At the HSE level, Cu2NiIr in C2/m (+2% isotropic strain within the (100) plane) shows a cell volume per atom of 12 Å3/atom.